DFT results

(101)-oriented α-cristobalite SiO2 with a single-silanol surface concentration of 4.9 × 10¹⁴ cm⁻², O atom (in C6H16O4V; bonded to H and V; accepting 2 H bonds from O, donating an H bond to O; one of 2 alike) of the adsorbed product of the step O-VO(OiPr)2* + H2O → O-V(OH)2(OiPr)2* (earlier: VO(OiPr)3 binds at O-H and loses OiPr as iPrOH), coverage 0.61 × 10¹⁴ cm⁻²; r²SCAN ΔSCF on r²SCAN+rVV10 geometries (remark: its lab check passed, but had no case like this; the product may have lower forms); O 1s BE (vs. E_vac of the adsorbate-free surface, one-point calibration to experiment) 537.18 eV; EB(O 1s) − EB(substrate O 1s) -0.79 eV; ΔBE_initial(O 1s) vs. substrate peak 0.07 eV; final-state relaxation term in BE(O 1s) − BE(substrate O 1s) -0.86 eV
Ti (P63/mmc), free-standing 0.44 nm diameter [0001] nanowire, 4 atoms per repeat; PBEsol on rescaled r²SCAN geometries (remark: a lower magnetic state may have been missed); Fermi-level DOS per atom 0.732 states/(eV atom)
bare rutile TiO2(110), C atom (in C2H5Zn; bonded to 3 H and C) of the adsorbed product of the step ZnEt2 → ZnEt* + Et*, coverage 0.87 per nm²; PBEsol ΔSCF on r²SCAN+rVV10 geometries (remark: its lab check passed, but had no case like this; the product may have lower forms); C 1s BE (vs. E_vac of the adsorbate-free surface, one-point calibration to experiment) 290.08 eV
wurtzite AlN (P63mc), Ge on Al's site next to Ti on Al's site, charge -1, spin 1/2, about Cs symmetry, nucleus: Al with 4 N at 1.88 to 1.90 Å, 3.05 Å from the atom with the most spin, mean of 2 alike; HSE06; e²qQ/h of ²⁷Al 2.34 MHz; EFG asymmetry parameter η 0.61; integrated spin magnetization in the atom's Voronoi volume 0.007 electrons; PAW-sphere s spin population of the atom 0.001 electrons; d-projected spin magnetization within the atom's PAW sphere 0.002 electrons
GaAs(110) surface with each top-layer Ga capped by one OH and each top-layer As by one H, band of the O-H stretch of OH bonded to Ga (2 modes per cell) at the reacting site after the step O-H* + MoO2Cl2 → O-MoO2Cl* + HCl, cell covering 1.4 square nanometres; rev-vdW-DF2 (remark: the product may have lower forms); d_avg of the bonds involved in the stretching mode 0.975 angstrom
H elimination from adsorbed cyclo[C(CHCH2)CHCHCHCH] to adsorbed cyclo[C(CHCH2)CCHCHCH] plus adsorbed H on the Al-terminated NiAl(100) surface; r²SCAN+rVV10//rev-vdW-DF2 (remark: not checked against measurements); ΔrE for separately adsorbed species 0.39 eV
Al on Si's site with added H near the interface of SiO2 on Si(001), 3.6 Å into the Si from interface 1; HISS (remark: one site in one model; one charge is only metastable; the passivant doesn't stay bonded at the defect; the same calculation in HSE06 missed its lab check); thermodynamic transition level ε(0/-2) relative to the Si valence band maximum 1.84 eV
amorphous gallium-zinc oxide (1:1 Ga:Zn), O atom (neighbours Ga at 1.85 Å (which has 4 O), Ga at 1.85 Å (4 O), Zn at 2.21 Å (4 O), Zn at 2.36 Å (5 O)), non-defective cell, melt-quench realization 4, spectrum broadened by 1 eV, photon energies calibrated using the experimental ZnO peak; r²SCAN with a full core hole (remark: not checked against measurements; a learned potential made the glass); σ_peak (O K-edge absorption, 1st of 6 peaks) 0.95 Mb; O K-edge absorption cross section at the 2nd of 6 peaks 0.95 Mb; photoabsorption cross-section σ at the 3rd of 6 O K-edge peaks 0.88 Mb; photoabsorption cross-section σ at O K-edge peak 4 of 6 0.90 Mb; photoabsorption cross-section σ at O K-edge peak 5 of 6 0.63 Mb; photoabsorption cross-section σ at O K-edge peak 6 of 6 0.40 Mb
a-InGaZnO4, reaction In-O + NH3 → In-NH2 + H-O of one molecule with one In-O bond, representative site with a 2.13 Å In–O bond, target In bound to 5 O, leaving O bound to 1 Ga, 2 Zn and 1 In inclined at 110°, 114° and 116° to the bond; PBE0-D3(BJ) on r²SCAN+rVV10 geometries (remark: barely checked against measurements; a learned potential made the glass; other bonds change too; probably about 0.2 eV too low, to judge by coupled cluster on molecules; the search is unsure in glasses with a metal; includes the molecule's move from another atom, where it may react more easily); ETS − E(lowest state of the molecule beside the bond) 1.93 eV
polar o-phase (Pca21) Hf0.5Zr0.5O2 (111) film with 6 layers of metal ions and vacuum on both sides, polar axis c, Hf and Zr in alternate planes, with 1 × (OH⁻ added on the positive face and H⁺ added on the negative face), doped with 2 La for Hf and 1 O vacancy per 45 Å² cell, dopants in the outermost cation layer at the polarization's negative face; PBEsol on r²SCAN+rVV10 geometries (remark: not checked against measurements; sensitive to the arrangement of H); change in E_vac(positive polar face) − E_vac(negative polar face) due to doping 0.59 eV
gaseous MoO2(OC6H5)(acac), acac: acetylacetonate; ωB97X-D3(BJ); permanent electric dipole moment (μ) 7.18 D
4H-SiC (P63mc), S on C's site next to a vacancy of C, on the hexagonal site of C and the hexagonal site of C, net spin 1 μB at charge +1 and 0 μB at charge 0; HISS; configuration-coordinate difference ΔQ between the q = +1 and q = 0 equilibrium geometries 1.68 amu^½ Å; largest atom displacement on changing charge state, +1/0 0.27 angstrom